Calculated properties

In the lab, TiO2 (Pbca) shows a refractive index of 2.7 (brookite) and a size of the birefringence of 0.117 (brookite, single crystal, at 589 nm). In the lab, TiO2 (rutile, P42/mnm) shows an electronic permittivity of 7.33 (low temperature). When brookite TiO2 in Pbca is calculated with r²SCAN shifted to the HSE06 gap, the long-wavelength refractive index is 2.37, the high-frequency dielectric constant ε∞ is 5.59, the 589 nm refractive index is 2.46, the zero-frequency electronic birefringence Δn(0) is 0.080, the Δn(589 nm) is 0.093 and the Abbe number Vd is 19. When Ni2VO7P in Cm, no. 8 is calculated with r²SCAN+U shifted to the HSE06 gap, the threshold energy for direct absorption of 1 per micrometer is 3.80 eV, the theoretical absorption edge offset above Eg is 0.14 eV, the threshold energy for direct absorption of 10 per micrometer is 3.88 eV, the 589 nm absorption coefficient due to k-conserving transitions is 0.00 per μm and the ideal solar cell efficiency η (thickness L = 0.5 μm, direct absorption) is 0.2 %.